Computed values

r²SCAN run on tetragonal Mn4PaGdSi4 (P4/mmm, no. 123) finished: main component V_zz of the EFG tensor at Gd = -3.54 ×10²¹ V/m², gadolinium electric field gradient (EFG) asymmetry parameter = 0.81, absolute value of the nuclear quadrupole coupling constant of gadolinium = 109 MHz, highest-frequency Gd NQR line = 60.0 MHz, main component V_zz of the EFG tensor at Mn = -1.76 ×10²¹ V/m², manganese electric field gradient (EFG) asymmetry parameter = 0.65